First-principles data

chalcopyrite ZnGeP2 (I-42d), gap: HSE06, wavelength: 589, thickness: 500; r2SCAN with independent particles and HSE06's gap, at long wavelengths; long-wave refractive index by independent particles: 3.15; long-wave birefringence by independent particles: 0.022 [expt.: refractive index 3.09 (chalcopyrite), size of the birefringence 0.039 (single crystal, positive uniaxial)]